Simulation summary

PuOBr (P4/nmm) by optPBE-vdW -> net moment 1.7 μB/atom
Fe₂PtNi(11-20) surface (R-3m), 3.9 Å film by DFT-HSE06 -> net moment 1.9 μB/atom
Co₈Pt₃ (C2/m) by vdW-DF2 -> net moment 1.3 μB/atom
PuSi(001) surface (Pnma), 8.4 Å film by DFT-PBEsol -> net moment 2.9 μB/atom